1. MgCdPbGeO<sub>6</sub> [#146]: mBJ electron effective mass 0.33 m_e